[PBEsol] cubic GdCu(110) surface (Pm3̄m, no. 221), 9.7 Å thick film: mean distance to the closest neighbouring atom = 2.810 angstrom, slab thickness d between the centres of the outermost atoms = 7.506 angstrom, min. internuclear distance = 2.791 angstrom
[r2SCAN] cubic nickel germanate (Fd3̄m, no. 227), Ta_Ge, sublattice concentration 1/4: energy of substitution = -2.10 eV
[HSEsol] monoclinic Ta₂Mo(100) surface (C2/m, no. 12), 16.0 Å thick film: calculated bandgap = 0.00 eV
[HSE12] ZrCo₂P₂, (100)-cut slab, thickness t ≈ 7 Å (ordered-cell indices): magnetic moment per atom = 0.46 μ_B/atom
[r2SCAN] cubic CrIr₃ (Pm3̄m, no. 221), Ge_Cr, sublattice concentration 1/8: unit-cell parameter a = 3.811 angstrom, mean dopant-site bond length (CN = 12) = 2.731 angstrom, relative change in volume per atom = 0.375 %
[LDA] monoclinic TiPt₂Zn₂(001) surface (C2/m, no. 12), 13.3 Å thick film: vacuum work function = 4.46 eV
[HSE06] SiGe (Pmmn), Bi substituting for Si, 1 in 16: energy of substitution = 1.64 eV
[PBEsol] orthorhombic Si₂GeSn (I2₁2₁2₁, no. 24), Sn_Si (q = 0) (next to 2 Ge and 2 Si), 32-atom simulation cell: mean outward relaxation of the nearest neighbours around the defect = 0.169 angstrom, largest displacement magnitude among host-lattice atoms = 0.175 angstrom